Simulation summary

formula  symmetry  system  functional  result
ZrNi2Hg3  P6/mmm  -  DFT (LDA)  density of states N(E) averaged over approximately E_F ± 0.2 eV 0.719 states/eV per atom
PdV  Pmma  -  WC  density of states N(E) averaged over approximately E_F ± 0.2 eV 1.222 states/eV per atom; ⟨v_F⟩ 2.746 10⁵ m/s
GaGeTi4  P-6m2  -  HLE17  density of states N(E) averaged over approximately E_F ± 0.2 eV 0.975 states/eV per atom
AgAl2Cu  P63mc  -  TM  density of states N(E) averaged over approximately E_F ± 0.2 eV 0.222 states/eV per atom
CaGeRh2Tl  I4mm  under an applied pressure of 5 GPa  optB86b-vdW  density of states N(E) averaged over approximately E_F ± 0.2 eV 0.400 states/eV per atom
Hf2NZr  Immm  at the lattice parameters of Hf2TiN  DFT-PBEsol  density of states N(E) averaged over approximately E_F ± 0.2 eV 0.632 states/eV per atom; ⟨v_F⟩ 3.776 10⁵ m/s; direction-averaged ω_p 4.402 eV; ρ_0λ averaged over transport directions 12.29 10⁻¹⁶ Ω m²
Au2CaIn  Fm-3m  -  DFT-r2SCAN  density of states N(E) averaged over approximately E_F ± 0.2 eV 0.364 states/eV per atom; ⟨v_F⟩ 10.17 10⁵ m/s; direction-averaged ω_p 6.899 eV; ρ_0λ averaged over transport directions 11.00 10⁻¹⁶ Ω m²
AgCu4Li5  Cmmm  -1.5% uniaxial deformation along [100]  DFT (LDA)  density of states N(E) averaged over approximately E_F ± 0.2 eV 0.296 states/eV per atom
AsC2SZr4  P-6m2  at the lattice parameters of Zr4AsN2S  mBEEF  density of states N(E) averaged over approximately E_F ± 0.2 eV 0.382 states/eV per atom
AlV3  P4/mmm  (100) plane strained biaxially by -1.6%  DFT-HSE06  density of states N(E) averaged over approximately E_F ± 0.2 eV 0.574 states/eV per atom; ⟨v_F⟩ 3.222 10⁵ m/s; energy relative to the unstrained structure 7.087 meV atom⁻¹; avg. in-plane stress (+ = tension) -5.133 GPa
Br2I2MoO  C2/m  (001) plane strained biaxially by -0.75%  MS-PBEl  density of states N(E) averaged over approximately E_F ± 0.2 eV 0.319 states/eV per atom
RuTi2Zr  P4/mmm  -  DFT-PBEsol  density of states N(E) averaged over approximately E_F ± 0.2 eV 0.946 states/eV per atom; ⟨v_F⟩ 3.407 10⁵ m/s; G_VRH 72.06 GPa; aggregate Young's modulus Y (VRH) 185.4 GPa; elastic stiffness coefficient c11 288.1 GPa; elastic stiffness coefficient c12 84.07 GPa
Mo3Nb5  P4/mmm  (100) plane strained biaxially by -1%  WC  density of states N(E) averaged over approximately E_F ± 0.2 eV 0.752 states/eV per atom
ordered Ta0.5Nb0.5N  Pmm2  -  HSE12s  density of states N(E) averaged over approximately E_F ± 0.2 eV 0.024 states/eV per atom
Nb2ScSi  P4/mmm  at the lattice parameters of ScNb2Al  optB86b-vdW  density of states N(E) averaged over approximately E_F ± 0.2 eV 0.867 states/eV per atom
ordered Zn0.5Cd0.5O  P4/mmm  +2.4% uniaxial deformation along [001]  r²SCAN+D4  density of states N(E) averaged over approximately E_F ± 0.2 eV 0.046 states/eV per atom; energy relative to the unstrained structure 2.872 meV atom⁻¹; σ (uniaxial, tension positive) 3.447 GPa
Fe2InB2  Cmmm  on the lattice of Fe2AlB2  r²SCAN+rVV10  density of states N(E) averaged over approximately E_F ± 0.2 eV 0.198 states/eV per atom; spin polarization near the Fermi level 18.45 %; largest local magnetic moment (spin contribution) 1.522 μ_B
CaGaPt  P63/mmc  -  DFT-HSE06  density of states N(E) averaged over approximately E_F ± 0.2 eV 0.490 states/eV per atom
L1₁-ordered CuPt  -  under an applied pressure of 9 GPa  DFT-PBEsol  density of states N(E) averaged over approximately E_F ± 0.2 eV 0.412 states/eV per atom; ⟨v_F⟩ 7.554 10⁵ m/s
PbSc2RuO6  R3  -  PBEsol+SOC  density of states N(E) averaged over approximately E_F ± 0.2 eV 0.471 states/eV per atom; largest local magnetic moment (spin contribution) 1.353 μ_B; maximum absolute m_orb over all atomic sites 0.098 μ_B
AlCo2Si2  P-3m1  (0001) plane strained biaxially by +3%  DFT (LDA)  density of states N(E) averaged over approximately E_F ± 0.2 eV 0.329 states/eV per atom; energy relative to the unstrained structure 24.29 meV atom⁻¹; avg. in-plane stress (+ = tension) 10.43 GPa
Mg2N2Zr  P-3m1  -  LDA (VWN)  density of states N(E) averaged over approximately E_F ± 0.2 eV 0.249 states/eV per atom
vanadium digermanide  I4/mmm  -  AM05  density of states N(E) averaged over approximately E_F ± 0.2 eV 0.421 states/eV per atom; ⟨v_F⟩ 4.855 10⁵ m/s
CuMo5  P4/mmm  -  TM  density of states N(E) averaged over approximately E_F ± 0.2 eV 0.868 states/eV per atom
Ba2O6SnTa  Fm-3m  -  DFT-PBEsol  density of states N(E) averaged over approximately E_F ± 0.2 eV 0.199 states/eV per atom; G_VRH 65.03 GPa; aggregate Young's modulus Y (VRH) 169.1 GPa; elastic stiffness coefficient c11 252.9 GPa; elastic stiffness coefficient c12 84.67 GPa; elastic stiffness coefficient c44 54.69 GPa
CoGe2Hf2Pt  P3m1  -  DFT-r2SCAN  density of states N(E) averaged over approximately E_F ± 0.2 eV 0.445 states/eV per atom; direction-averaged ω_p 2.664 eV; free-carrier plasma energy in the ab plane 2.976 eV; free-carrier plasma energy in the c direction 1.890 eV; ρ_0λ averaged over transport directions 24.90 10⁻¹⁶ Ω m²; in-plane ρλ product 20.43 10⁻¹⁶ Ω m²
Ni2Ge  P63/mmc  -1% biaxial strain in the (11-20) plane  vdW-DF3-opt1  density of states N(E) averaged over approximately E_F ± 0.2 eV 0.597 states/eV per atom
B20 nickel monosilicide  -  (001) plane strained biaxially by -3%  DFT-HSE06  density of states N(E) averaged over approximately E_F ± 0.2 eV 0.171 states/eV per atom; energy relative to the unstrained structure 7.395 meV atom⁻¹; avg. in-plane stress (+ = tension) -4.668 GPa
MoTa2W4  R-3m  +0.8% uniaxial deformation along [0001]  DFT-PBEsol  density of states N(E) averaged over approximately E_F ± 0.2 eV 0.390 states/eV per atom; energy relative to the unstrained structure 0.951 meV atom⁻¹; σ (uniaxial, tension positive) 2.221 GPa
MoNbZr  P3m1  -  DFT-r2SCAN  density of states N(E) averaged over approximately E_F ± 0.2 eV 0.985 states/eV per atom; ⟨v_F⟩ 4.223 10⁵ m/s; direction-averaged ω_p 5.861 eV; free-carrier plasma energy in the ab plane 5.461 eV; free-carrier plasma energy in the c direction 6.589 eV; ρ_0λ averaged over transport directions 7.948 10⁻¹⁶ Ω m²
C2Mo2NNb  Amm2  -  DFT-HSE06  density of states N(E) averaged over approximately E_F ± 0.2 eV 0.121 states/eV per atom
Al2Ga2N3P  P3m1  (0001) plane strained biaxially by +1.6%  DFT-r2SCAN  density of states N(E) averaged over approximately E_F ± 0.2 eV 0.033 states/eV per atom; energy relative to the unstrained structure 6.534 meV atom⁻¹; avg. in-plane stress (+ = tension) 5.024 GPa